DFT results

Task: estimate the PBE+D3 result for I₂Li₄PbSe₂ (space group P4/mmm).
Answer: volume 27.4 Å³/atom